crystal; space group; functional; formation energy [eV per atom]; lab value
monoclinic MgZn₂Be₃S₆; Pc, monoclinic; r2SCAN; -1.18; -
monoclinic germanium dioxide; C2/c, monoclinic; HSE06; -1.68; GeO2 (phase not stated): formation enthalpy = -538 kJ/mol (298 K)
trigonal Rh₅Ge₃; P3̄m1, trigonal; r2SCAN; -0.43; -
trigonal SrGe₃SiO₉; P321, trigonal; HSE06; -2.19; -
monoclinic Ba₇CuFe₈As₁₆O₄₄; Pm, monoclinic; r²SCAN+U; -1.88; -
monoclinic K₄Mg₂OSe₃; Cm, monoclinic; r2SCAN; -1.55; -
CrV2O4; P1; r2SCAN; -2.37; -
rhombohedral Pd₂GaSn₃; R3m, rhombohedral; r2SCAN; -0.36; -
orthorhombic Y₃Pa₃Ge₂Si₉; Pmma, orthorhombic; r2SCAN; -0.61; -
triclinic Ca₄Ni₃V(P₂O₇)₄; P1, triclinic; r²SCAN+U; -2.63; -
monoclinic Al₈Sb₂Te₉; P2₁, monoclinic; r2SCAN; -0.46; -
IrV3O9; P-6c2; r2SCAN; -2.14; -
AlO(OH); Pnma; r2SCAN; -2.46; Al2O3(H2O) (boehmite, Cmcm): formation enthalpy = -1974.8 kJ/mol (298 K)
rhombohedral Ti₄Ge₂N₃; R3̄m, rhombohedral; r2SCAN; -1.38; -
tetragonal NbGa₂Al; I4/mmm, tetragonal; r2SCAN; -0.37; -
monoclinic Sm₂CdPdO₆; P2₁/c, monoclinic; r2SCAN; -2.32; -
CaO2; I4/mmm; r2SCAN; -2.08; formation enthalpy = -157.5 kcal/mol (CaC2 type, 298 K)
K2Ag7Cd8; P-3; PBEsol; -0.03; -
monoclinic Zn₁₀Ti₁₉O₄₈; P2/m, monoclinic; HSE06; -2.73; -
NiAs-type CuSn; P63/mmc; r2SCAN; 0.01; -
monoclinic NaSi₂P₃; C2/c, monoclinic; r2SCAN; -0.37; -
orthorhombic HgZn₁₇PdTe₁₈; Pmn2₁, orthorhombic; r2SCAN; -0.51; -
monoclinic ZrTaC; C2/m, monoclinic; r2SCAN; -0.66; -
orthorhombic Na₂Li₂Ru₇Ga₂Al₆; Cmcm, orthorhombic; r²SCAN+rVV10; -0.51; -